First-principles data

- pseudomorphic Ge on Si(001), Ge atom (bonded to 2 Si at 2.38 Å and 2 Ge at 2.42 Å; 0.7 Å into the Ge from the interface) in a stack: r2SCAN ΔSCF on HSE06 geometries (remark: atoms' shifts narrowly missed their lab check; one small model of the interface) core-level Ge 2p binding-energy shift (relative to the mean line inside the Ge) 0.01 eV